DFT results

SrGe2 (space group P-3m1) by PET-OMAD-S (machine-learned potential) -> shear modulus (VRH average) 26.14 GPa, E_Hill 66.20 GPa, C11 88.71 GPa, C12 29.50 GPa, C13 34.44 GPa, C33 57.67 GPa
PdS (space group P4_2/mmc) by GGA-PBEsol -> shear modulus (VRH average) 20.17 GPa, E_Hill 57.18 GPa, C11 156.1 GPa, C12 56.42 GPa, C13 113.1 GPa, C33 248.2 GPa
TaTiCo6 (space group P-6m2) by EAM (force field) -> shear modulus (VRH average) 62.68 GPa, E_Hill 169.0 GPa, C11 276.9 GPa, C12 159.1 GPa, C13 125.5 GPa, C33 296.6 GPa
MgGeN2 (space group I-42d) by PET-OMAD-S+D3(BJ) (machine-learned potential) -> shear modulus (VRH average) 76.14 GPa, E_Hill 196.8 GPa, C11 249.4 GPa, C12 102.0 GPa, C13 139.1 GPa, C33 171.7 GPa
TiNbAlC (space group P-6m2) by SevenNet-l3i5 (machine-learned potential) -> shear modulus (VRH average) 68.81 GPa, E_Hill 179.2 GPa, C11 244.2 GPa, C12 111.2 GPa, C13 102.4 GPa, C33 238.3 GPa
zinc-blende CdS by r²SCAN -> shear modulus (VRH average) 17.09 GPa, E_Hill 46.87 GPa, C11 72.91 GPa, C12 54.39 GPa, C44 25.75 GPa [measured: CdS (hexagonal, P63mc): shear modulus = 15 GPa (293 K, polycrystal average from single-crystal data), Young's modulus = 42 GPa (293 K, polycrystal average from single-crystal data)]
Cu4BrCl3 (space group P-43m) by PET-OMAD-S (machine-learned potential) -> shear modulus (VRH average) 10.42 GPa, E_Hill 29.56 GPa, highest zone-center phonon frequency of the computed cell 250.0 cm-1, energy of mixing ΔE_mix (reference states: CuBr and CuCl, both in space group F-43m) 1.790 meV/atom, isotropic Poisson ratio (VRH) 0.419, longitudinal acoustic velocity (polycrystalline average) 3.963 km s⁻¹
antifluorite Li2S by GGA-PBEsol -> shear modulus (VRH average) 33.78 GPa, E_Hill 80.07 GPa, C11 86.23 GPa, C12 20.45 GPa, C44 34.39 GPa